With r2SCAN+rVV10, we obtain for the RuB2 (110)/cubic GaN (110) interface (remark: this method failed a lab check: work of separation) a work of separation of 2.75 J/m².